| crystal | space group | case | method | remark | result |
|---|---|---|---|---|---|
| VHfSe3Te | Pm | - | HSE06+D3(BJ) | - | calculated band gap 0.00 eV |
| Ac2HfN2Te2 | I4/mmm | - | r²SCAN | - | volume 24.2 Å³ per atom |
| ZrSnSi2O8 | I-4 | +1.5% biaxial strain parallel to (001) | HSE | - | onset of strong absorption (10 per μm) 5.257 eV; reflectance at 589 nm 10.63 %; refractive index at 589 nm 1.967; extinction coefficient at 589 nm 0.000; refractive index at 193 nm 2.268; extinction coefficient at 193 nm 0.388 |
| YNiGe | P63/mmc | - | MGGAC | - | density of states within about 0.2 eV of the Fermi level 0.836 states/eV per atom |
| Ni2AgAl3 | P3m1 | - | r2SCAN+rVV10 | - | formation energy -0.17 eV per atom |
| SiSb4Te7 | P-3m1 | (0001) plane strained biaxially by +2.4%, remaining dimensions unchanged | r2SCAN+rVV10 | - | calculated smallest direct gap 0.407 eV |
| Ag2SrCaMg2Si2N6 | C2 | - | HSE | - | density 4.943 g/cm³; mean distance to the nearest neighbour 1.982 Å; lattice constant a 5.766 Å; lattice constant b 9.823 Å; lattice constant c 6.398 Å; β of the conventional cell 99.33 ° |
| MnFeCo2Pt6 | P2_1/m | - | HISS | not the ground state | magnetic moment 1.45 μB per atom |
| C2H9N4O4P | Cc | - | DFT-LDA | - | calculated band gap 4.95 eV |
| Fe3Au5CoNi | Pm | - | PET-OMat-S (machine-learned potential) | without LO-TO splitting | highest zone-center phonon 206 cm⁻¹ |
| Pb3Ge7 | I-4m2 | - | PET-OMat-S (machine-learned potential) | without LO-TO splitting | highest zone-center phonon 269 cm⁻¹ |
| YSeF | P6_3/mmc | - | r2SCANh | - | calculated smallest direct gap 3.698 eV |
| Au4AgAl | C2/m | - | r²SCAN | - | volume 17.0 Å³ per atom |
| ZrAgF6 | Fm-3m | - | DFT-LDA | doubtful: it includes the strain energy of another functional's geometry | formation energy -2.85 eV per atom |
| MnFeCo4Ga2 | R3m | +2.4% biaxial strain parallel to (11-20) | r²SCAN | - | calculated band gap 0.00 eV |
| Co2Ge3Si | Aem2 | - | PET-OMat-S (machine-learned potential) | - | formation energy -0.20 eV per atom |
| r-TiAl2 | - | -1.6% biaxial strain parallel to (100) | MACE-MPA-0 (machine-learned potential) | - | energy relative to the unstrained cell 5.097 meV/atom; mean in-plane stress, positive in tension -3.316 GPa |
| Zr2CdN | Cmcm | on the lattice of Zr2ZnN | GGA-PBEsol | - | density of states within about 0.2 eV of the Fermi level 0.486 states/eV per atom; shear modulus (Hill average) 94.16 GPa; Young's modulus (Hill average) 245.2 GPa; Poisson's ratio (Hill average) 0.302; longitudinal speed of sound in a polycrystal 6.277 km/s; transverse speed of sound in a polycrystal 3.342 km/s |
| URuGa | P-62m | - | r²SCAN | - | density of states within about 0.2 eV of the Fermi level 1.031 states/eV per atom; spin polarisation near the Fermi level 29.40 %; largest spin moment on one atom 1.963 μB |
| TaIrCoZn | F-43m | - | BLYP | - | magnetic moment 0.23 μB per atom |
| Co3PtPd | R3m | spins antiparallel between neighbouring (11-20) planes | r²SCAN | - | density of states within about 0.4 eV of the Fermi level 0.948 states/eV per atom; largest spin moment on one atom 2.006 μB |
| TiNb2Ga3 | Cmmm | - | r2SCAN+D3(BJ) | - | density of states within about 0.2 eV of the Fermi level 0.400 states/eV per atom |
| SnSTe | P3m1 | - | r2SCAN+rVV10 | - | density of states within about 0.2 eV of the Fermi level 0.229 states/eV per atom; mean Fermi velocity 3.253 10⁵ m/s; energy relative to the P2/m structure 48.64 meV/atom |
| In3Se4 | R-3m | P = 2 GPa | r2SCAN+D3(BJ) | - | change in volume -4.373 % |